First-principles data

Within r²SCAN+rVV10, MoF6 adsorbed on a full inhibitor layer of (dimethylamino)trimethylsilane (bound by SiMe3(NMe2) → SiC5H14N* + ½ H2; 2.0 per nm²) on bare W(110) (1.48 nm² cell) (remark: not checked against measurements) is found to have a molecular ΔE_ads (negative for binding) of -2.62 eV.